According to r2SCAN, V substituting for Si (site 1 of 2) in MgZnSi2O6 in R3 (1 in 8) has an energy of substitution of 1.22 eV.

According to PBE0@PBE, a Zn_Cd center in cadmium aluminum hafnium oxide CdAl2HfO6 in P-3m1, no. 164 (substitution level 1/4) has a computed maximum gap around the Fermi energy of 4.186 eV and a computed HOMO-LUMO gap of 4.186 eV.

At the r2SCAN level, a Cd_In center (next to 4 P) in As1 B2 In2 P3 in Pm, no. 6 (dopant: Cd, 12.5%) shows an a-axis length of 6.394 Å, a unit-cell edge length b of 3.676 Å, a unit-cell parameter c of 6.705 Å, a mean distance between the dopant and its 4 nearest neighbours of 2.478 Å and a change in cell volume per atom of -1.113 %.

At the PET-OMat-S (machine-learned potential) level, Al2 N1 P1(11-20) in R3m, no. 160 (slab thickness = 5.2 Å) shows a surface formation energy of 0.76 J/m^2.

At the r2SCAN level, a N_O center in stishovite (silicon dioxide) (12.5% N doping, +1% biaxial strain in the (001) plane) shows a net spin magnetization integrated over the cell of 1 Bohr magnetons and a largest on-site spin moment of 0.605 Bohr magnetons.

At the PBE level, a neutral N vacancy (site 7 of 8) in SiGe5N8 in Pm (28-atom cell, from the pure elements) (remark: doubtful: it includes the strain energy of another functional's geometry) shows a ΔEf of 2.40 eV.

According to PBE+D3(BJ), Nb1 Se1 Te1 in P6_3mc, no. 186 has an a-axis length of 3.511 Å, a unit-cell parameter c of 13.10 Å, a theoretical density of 7.110 g cm⁻³, a mean NN distance of 2.654 Å and an average layer-to-layer distance of 6.551 Å.

At the HSE06 level, a 2D form of hafnium zirconium selenide Hf3ZrSe8 shows an ionization potential (IP) of 6.12 eV.

At the MACE-MPA-0+D3(BJ) (machine-learned potential) level, ScNbN2Br2 in Pmm2 (remark: without LO-TO splitting) shows a highest-frequency Γ mode without LO–TO splitting of 540 cm^-1.

According to PBEsol, a (010)-oriented surface of hafnium zirconium niobium nitride HfZrNbN3 in Imm2, no. 44 (slab thickness = 6.7 Å) (remark: doubtful) has an average DOS within approximately ±0.2 eV of the Fermi level of 0.340 states/eV per atom.

At the r2SCAN level, S3 Se1 Sn2 in R-3m, no. 166 shows an elastic tensor component C44 of 26.27 GPa, a Poisson's ratio (Hill) of 0.233, a longitudinal wave speed cL in a polycrystal of 4.160 km s⁻¹, a S-wave velocity of the polycrystalline material of 2.456 km s⁻¹ and a Debye characteristic temperature from elastic data of 278.7 K.

According to r²SCAN+rVV10, a sheet of PbBr2 in P3m1 (2 layers) has an ionization potential (IP) of 7.15 eV.

At the PBE level, Ge1 Ni1 Si1 in F-43m, no. 216 shows an average DOS within approximately ±0.2 eV of the Fermi level of 0.340 states/eV per atom and a mean carrier speed at the Fermi energy of 7.658 10⁵ m/s.

According to LDA, a 2D form of S1 Se3 Sn1 Ti1 in Pm, no. 6 (2 layers thick) (remark: doubtful) has a workfunction of 6.12 eV.

At the r²SCAN+rVV10 level, Ge1 Si1 W1(001) in Cmcm, no. 63 (slab thickness = 11.6 Å) shows an average DOS within approximately ±0.2 eV of the Fermi level of 0.562 states/eV per atom.

At the PBEsol level, a (11-20)-oriented surface of tin silicide SnSi3 in R3m, no. 160 (H-terminated 6.1 Å slab) shows an electron affinity (EA) of 3.27 eV.